formula, system, theory, isotropic ¹³C hyperfine coupling constant [MHz], anisotropic ¹³C HFC A_aniso (A∥ = A_iso + 2A_aniso) [MHz], atomic spin population (Voronoi partitioning) [electrons]
4H-silicon carbide, "boron atom occupying a carbon lattice site complexed with a nitrogen atom occupying a carbon lattice site, 4H polytype, charge +1, spin 1/2, on the hexagonal site of C and the quasi-cubic site of C, about C1 symmetry, nucleus: C with 4 Si at 1.88 to 1.93 Å, 3.06 Å from the atom with the most spin", DD-PBE0 on HSE06 geometries, 13.8, 10.4, 0.094